Simulation summary

formula, symmetry, case, functional, remark, result
"Ru(0001), with a quarter layer of O in hcp hollows (2×2)", -, "N atom (bonded to 2 C and Sn, and to Ru of the surface; one of 2 alike) of intact adsorbed Sn(NMe2)4, coverage 0.99 per nm²", r²SCAN on r²SCAN+rVV10 geometries, "at best metastable, as a reacted form is lower; a bond of the surface opens", "ground-state q_Bader(N) -1.16 e; Bader atomic charge q(N) in the core-hole final state, hole charge counted -1.17 e; ΔN_Bader of the adsorbate (core-hole state minus ground state, overestimates charge transfer) 0.74; CLS_max − CLS_min for N 1s over like atoms (initial state) 0.15 eV"
ordered Hf₀.₅Zr₀.₅O₂, "P1̄, No. 2", "substitutional Al on the Hf site (Al_{Hf}), ordered phase of the alloy", DFT-r2SCAN, -, nearest-neighbor Al-O distance (charge state +1) 1.82 Å; magnitude of the Al displacement from its lattice site for defect charge +1 0.45 Å; nearest-neighbor Al-O distance (charge state 0) 1.85 Å; magnitude of the Al displacement from its lattice site for defect charge 0 0.34 Å
wurtzite ZnO alloyed with Cd at 4.17% of the cation sites, -, "fully relaxed, single Zn₄₆Cd₂O₄₈ SQS", DFT-r2SCAN, not checked against measurements, "basal-plane static dielectric constant at fixed strain 8.96; low-frequency dielectric constant for E ∥ c, clamped cell 9.81"
gas-phase reaction Sn(tBu)(NMe2)3 → SnH(NMe2)3 + Me2C=CH2, -, -, ωB97M(2)//PBE0-D3(BJ), not checked against measurements, enthalpy of activation at 298 K (one step) 308.8 kJ/mol
monoclinic HfO₂, -, interstitial N atom (Nᵢ), DFT-HSE06, a lower state may be missing; a charge may not be stable; the host's gap may be too narrow; this method missed its lab check, charge-state transition level (+/0) referenced to the VBM 2.51 eV; charge-state transition level (+/0) under the CBM 3.18 eV; charge-state transition level (0/-) referenced to the VBM 2.57 eV; charge-state transition level (0/-) under the CBM 3.11 eV
a-InGaZnO (In:Ga:Zn = 3:1:1), -, "In atom (neighbours O at 2.13, 2.16, 2.20, 2.26 and 2.57 Å; H at 1.79 Å; nearest metal Ga at 3.01 Å; 1.79 Å from the defect) at interstitial H (charge -1; as H on metal; nearest metals In at 1.8 Å, Ga at 1.8 Å, In at 3.1 Å, Ga at 3.1 Å and In at 3.4 Å)", HSE06 on r²SCAN geometries, "such values missed their lab check, which had only other elements; a learned potential made the glass; usually not the lowest form at this charge", ¹¹⁵In NMR quadrupolar coupling parameter C_Q -322 MHz; η_Q 0.22
SiH₃I* → SiH₃* + I* on Mo(321), -, -, rev-vdW-DF2, "this method missed its lab check; it probably has a faster way to split; no saddle, as the path falls straight to the products; a reactant or product has no intact minimum", "highest energy on the proposed pathway, relative to the vapor-phase reactant -2.20 eV"
TiSi₂, "Fddd, No. 70", "In diffusing by the vacancy mechanism, on the Si sublattice, in a pair with one Si vacancy, cell setting with a < b < c", RPBE on r²SCAN geometries, not checked against measurements, "E_b(solute–vacancy), with E_b > 0 for attraction 0.44 eV"
Si(001) with an overlayer of Si₄O₅N₂, -, "Si dangling bond (backed by two N and one O) with added F (charge 0; 2.4 Å into the amorphous Si4O5N2 from the interface; nearest its centre are F at 0.8 Å, Si at 0.8 Å and O at 1.9 Å) in a stack", PBEsol on HSE06 geometries, atoms' shifts narrowly missed their lab check; one small model of the interface, "change in initial-state O 1s binding energy caused by the defect at one atom 3.1 Å from its centre -0.03 eV; change in initial-state Si 2p binding energy caused by the defect at one atom 3.2 Å from its centre -0.04 eV; initial-state O 1s core-level shift (CLS) in binding energy due to the defect for a single atom at 3.3 Å from its centre (lower in value of 2 inequivalent sites there) -0.15 eV; defect-induced O 1s XPS binding energy shift in the initial-state approximation for the one atom of the higher-valued of 2 types located 3.3 Å from the center of the defect -0.03 eV; mean defect-induced chemical shift of the silicon 2p binding energy (initial state, 2 atoms, lower-valued of 2 environments at 3.5 Å from the defect centre) 0.05 eV; defect-induced Si 2p XPS binding energy shift in the initial-state approximation for the one atom of the higher-valued of 2 types located 3.5 Å from the center of the defect 0.08 eV"
dissociation of cyclo[CH₂CH₂CH₂CHCHCH]* into chd* and H* on the Cu(111) surface, -, "chd: 1,3-cyclohexadiene", r²SCAN+rVV10//rev-vdW-DF2, the same calculation in rev-vdW-DF2 missed its lab check, activation energy (E_a) relative to the adsorbed reactant state 0.85 eV
180° domain boundary on (213̄0) in wurtzite SiC, -, "at -4% biaxial strain transverse to the polar axis, IDB* domain wall, kink-to-kink distance 2½ cells, step carried by the kinks already present", HSE06 on r²SCAN+rVV10 geometries, not checked against measurements, domain wall energy per unit area 656.6 mJ/m²; domain-wall migration barrier per unit area 489.5 mJ/m²
Zn substituting for Al at the Σ3 (112)[1-10] symmetric tilt grain boundary in CsCl-type NiAl, -, 1.24 solute atoms per nm², PBEsol + Landauer transport, the same calculation in r2SCAN missed its lab check on pure metals' clean boundaries; may not be converged, solute-induced increase in specific grain boundary resistance 0.004 fΩ m²; resistance-area product 0.284 fΩ m²; mean electron reflectivity 23.0 %; G/A (Landauer) 0.8093 ×10¹⁵ S/m²
complexation equilibrium [Ni(H₂O)₆]²⁺ + CHO₂⁻ ⇌ [Ni(CHO₂)(H₂O)₅]⁺ + H₂O in water, -, "ligand, in any protonation state: formate", ωB97M-V/C-PCM//B3LYP-D4 with no outer waters, the same calculation in ωB97M-V/SMD missed its lab check, log10 of the stability constant at 25 °C 11.8
amorphous In-Ga oxide (In:Ga = 2:1), -, "O atom (bonded to 3 In and 1 Ga; 2.35 Å from the defect) at an O vacancy (charge +2; the missing O was bonded to 3 In and 1 Ga; nearest metals In at 2.1 Å, Ga at 2.1 Å, In at 2.4 Å, In at 2.7 Å and Ga at 3.1 Å)", HSE06 on r²SCAN geometries, such values missed their lab check; a learned potential made the glass, ¹⁷O quadrupole coupling C_Q (eQV_zz/h) -3.42 MHz
the gas-phase reaction InH2(CF3) → InH2 + CF3, -, -, CCSD(T)//PBE0-D3(BJ), not checked against measurements, bond dissociation enthalpy at 298 K 266.6 kJ/mol
pseudomorphic Fe overlayer on Ag(111), -, -, RPBE, the same calculation in r2SCAN+rVV10 missed its lab check on wetting, "ΔE_f (ML 1) per atom vs. unstrained bulk metal, negative for wetting 1.35 eV; layer 2 addition energy per atom, relative to the equilibrium bulk metal -0.03 eV; layer 3 addition energy per atom, relative to the equilibrium bulk metal 0.48 eV; difference in surface energy between the 1 ML-covered and clean substrate, film atoms referenced to the bulk metal 2.81 J/m2; average energy per atom to desorb the whole first monolayer as free atoms 2.92 eV; energy of the substrate-capped first monolayer relative to the uncapped overlayer, per film atom -0.44 eV"
an isolated pair of neutral Ge and La atoms, -, "lowest electronic state found, head-on collision, by centre-of-mass energy", scalar-relativistic ωB97M-V, not checked against measurements, minimum internuclear distance at a collision energy of 1 eV 1.979 Å; minimum internuclear distance at a collision energy of 3 eV 1.887 Å; minimum internuclear distance at a collision energy of 10 eV 1.704 Å; minimum internuclear distance at a collision energy of 30 eV 1.471 Å; minimum internuclear distance at a collision energy of 100 eV 1.174 Å; minimum internuclear distance at a collision energy of 300 eV 0.909 Å
CHOH(a) → HCO(a) + H(a) on the Si-terminated (112) face of the tetragonal polymorph of WSi₂, -, -, optB88-vdW//rev-vdW-DF2, not checked against measurements; the surface itself rearranges, reaction energy with each species adsorbed separately -0.74 eV
electron-attachment-induced fragmentation of vapor-phase C₂F₅ into CF₃CF⁻ and neutral F, -, parent molecule: pentafluoroethyl radical, r²SCAN-D4//ωB97X-D3(BJ), not checked against measurements, thermochemical reaction threshold ΔE(0 K) 3.05 eV
loss of Cl⁻ from WF₃Cl₃ on gas-phase electron attachment to leave neutral WF₃Cl₂, -, -, B2GP-PLYP-D3(BJ)//ωB97X-D3(BJ), not checked against measurements, thermochemical reaction threshold ΔE(0 K) -0.75 eV
monoclinic ZrO₂, -, "substitutional Pb on the Zr site (Pb_{Zr}), best-case growth conditions for incorporation, μ_Pb = -1.39 eV and μ_Zr = -9.04 eV with the elemental standard states as zero", r²SCAN with HSE06 band edges, not checked against measurements, "formation energy (charge 0, Fermi level at VBM) 1.14 eV; formation energy (charge -1, Fermi level at VBM) 4.29 eV; formation energy (charge -2, Fermi level at VBM) 7.20 eV; midgap formation energy 1.14 eV"
a-InGaO (In:Ga = 1:1), -, "Ga atom (bonded to 5 O; 3.22 Å from the defect) at an O vacancy holding two H (charge 0; as two H on metals; the missing O was bonded to 1 In and 2 Ga; nearest metals Ga at 1.9 Å, Ga at 2.0 Å, In at 2.2 Å, In at 3.2 Å and Ga at 3.2 Å)", DFT-r2SCAN, not checked against measurements; a learned potential made the glass; with the core hole its sign may differ, "initial-state contribution to the Ga 1s binding energy shift from the average over Ga atoms in the defect-free film 0.13 eV; Ga 1s binding energy shift in the initial-state approximation, relative to the same atom without the defect -0.01 eV"
Σ7 (41-50)[0001] symmetric tilt grain boundary in hcp Zr, -, -, DFT-PBEsol, the same calculation in r2SCAN missed its lab check; a lower structure may exist; may depend on the cell's size; the boundary is a wide layer, grain boundary energy 0.451 J/m2
O substituting for one Si atom at a depth of 0.6 Å in Co/Si-terminated CoSi(100), -, O does not stay on-site when relaxed, BEEF-vdW on rescaled rev-vdW-DF2 geometries, the same calculation in rev-vdW-DF2 missed its lab check on pure metals, "impurity segregation energy, E(this site) − E(same site type 4.4 Å deep) -2.31 eV"
rutile TiO₂, -, "substitutional Cu on the Ti site (Cu_{Ti}), charge -1, spin 1, about D2h symmetry, nucleus: Ti with 6 O at 1.92 to 2.00 Å, 3.54 Å from the atom with the most spin, mean of 4 alike", r²SCAN on HSE06 geometries, hardly checked against measurements for such a metal; in a test radical the isotropic part was over 25% off the all-electron value, ⁴⁷Ti isotropic hyperfine coupling constant -0.37 MHz; anisotropic HFCC b(⁴⁷Ti) in A∥ = A_iso + 2b -0.27 MHz
reactant complex of the gas-phase abstraction Ni(acac)2 + H → Ni(CH3C(O)CHC(CH2)O)(acac) + H2, -, quartet; acac: acetylacetonate, ωB97X-D3(BJ), -, Hirshfeld fragment charge (first reactant) -0.02 e; spin density summed over the first reactant's atoms 2.04
amorphous Al2O3 with 7.2 OH per nm², -, "reaction [C8H17S]* + MoCl5 → Cl* + [C8H17S]MoCl4 at a full inhibitor layer of 1-octanethiol (bound by OctSH + OH* → C8H17S* + H2O; 4.5 per nm²), 1.11 nm² cell", r²SCAN+rVV10, not checked against measurements; one patch of a glass that a learned potential made; the separated products may be too high; the slab has a lower form, "overall reaction energy, separated reactants to separated products -0.22 eV"
electron-attachment-induced fragmentation of vapor-phase InH₂Br into InH₂⁻ and neutral Br, -, -, r²SCAN-D4//ωB97X-D3(BJ), not checked against measurements, thermochemical reaction threshold ΔE(0 K) 2.37 eV
MgIn3, Pm-3m, -, RPBE, not checked against measurements, A_FS (sum of spin-up and spin-down) 31.1 Å⁻²; Fermi velocity averaged over the Fermi surface 13.9 ×10⁵ m/s; N(E_F) 0.381 states/(eV atom)
Y2CdGe2, P4/mbm, r2SCAN structure, PBEsol + Boltzmann transport with a constant mean free path, the same calculation in r2SCAN missed its lab check, "Hall carrier concentration n_H at 295 K (from the magnitude of the mean R_H) 1.66 ×10²² cm⁻³; μ_Hall/ℓ (T = 295 K, MFP ℓ in nm) 1.30 cm² V⁻¹ s⁻¹"
β-Si3N4, P63/m, "Re on Si's site, net spin 2 μB at charge -5 and 1 μB at charge -6", HISS, an unsure charge correction; such values missed their lab check, "E(q = -5, R_eq of q = -6) − E(q = -5, R_eq of q = -5) 0.76 eV; S_HR in charge state -5, from the geometry of charge state -6 13; effective phonon frequency ħΩ for charge state -5 in the -5/-6 configuration coordinate diagram 47 meV; E(q = -6, R_eq of q = -5) − E(q = -6, R_eq of q = -6) 0.83 eV; S_HR in charge state -6, from the geometry of charge state -5 14; effective phonon frequency ħΩ for charge state -6 in the -5/-6 configuration coordinate diagram 49 meV"
gaseous ZrOCl, -, name: chlorooxozirconium, CCSD(T)//ωB97X-D3(BJ), not checked against measurements; spin-contaminated, electron affinity (vertical) 1.67 eV